Calculated properties

formula & symmetry & functional & result \\
\hline
TlFeCr2O8 & C2/m & r2SCAN+U & effective electron mass in the b direction 1.2 m0; effective electron mass at 4° to the a direction 11 m0; electron effective mass at 4° from the normal to the ab plane 34 m0 \\
Cl$_{6}$Na$_{3}$Tl & C2, #5 & r2SCAN+rVV10 shifted to the HSE06 gap & refractive index at 589 nm at 41° to the c axis 1.78; refractive index n$_{b}$ at 589 nm 1.79; real part of the refractive index at 589 nm with the electric field 21° off the a axis 1.80 \\